monoclinic HfO$_2$ (space group P2$_1$/c, monoclinic), F–H complex (F$_{\mathrm{O}}$–H$_{\mathrm{i}}$), O sublattice position coordinated by 3 Hf atoms, mean separation 2.08 Å, total spin magnetization 0 μB (charge state 0), 1 μB (charge state -1) by r2SCAN (remark: one charge is never the lowest (negative U); one charge would lose its carrier to a band; from an extrapolated curve; such barriers missed their lab check, and real ones can be far lower) → classical electron-capture energy barrier from the crossing of the configuration-coordinate curves, initial charge 0 0.28 eV, Marcus-theory energy barrier to electron capture, initial charge 0 0.30 eV
beta-Si$_3$N$_4$ (space group P6$_3$/m, hexagonal), Rh-for-Si substitution, total magnetic moment 3 μB for q = -2 and 2 μB for q = -3, metastable configuration at q = -3 by HISS (remark: one charge is never the lowest (negative U); such barriers missed their lab check, and real ones can be far lower) → classical electron-capture energy barrier from the crossing of the configuration-coordinate curves, initial charge -2 0.05 eV, Marcus-theory energy barrier to electron capture, initial charge -2 0.03 eV
wurtzite GaN, Sc–vacancy complex (Sc$_{\mathrm{Ga}}$–V$_{\mathrm{N}}$), M$_{tot}$ = 1 μ_B at q = 0, M$_{tot}$ = 2 μ_B at q = -1 by r2SCAN (remark: the spin is unsure; one charge would lose its carrier to a band; such barriers missed their lab check, and real ones can be far lower) → classical electron-capture energy barrier from the crossing of the configuration-coordinate curves, initial charge 0 0.22 eV, Marcus-theory energy barrier to electron capture, initial charge 0 0.22 eV, Marcus hole-capture barrier, q = -1 1.61 eV